Compound & System & Method & Remark & Minimum recoil kinetic energy needed to escape the surface [eV] & Recoil-threshold to frozen-atom-removal energy ratio \\
\hline
fluorinated monoclinic HfO2(001), with 7.6 bridging F per nm², then modified (added HF: 0.9 per nm²) & recoil ejection of H from the surface, H atom 0.04 Å below the topmost atom, with 1 H-O bond to the surface, recoil along the outward surface normal, 1.06 nm² cell, 0 K & r2SCAN molecular dynamics & not checked against measurements & 5.53 & 1.02 \\
Si(100)-(2×1), with one H on each dimer atom & recoil ejection of H from the surface, kick 50° from the outward normal at a random open azimuth to the H atom, which has 1 H-Si bond to the surface and is outermost, 1.18 nm² cell at 0 K & r2SCAN molecular dynamics & this method missed its lab check on differences between elements' cohesive energies; a weaker kick sends it skimming sideways, and might free it in the end & 4.59 & 1.31 \\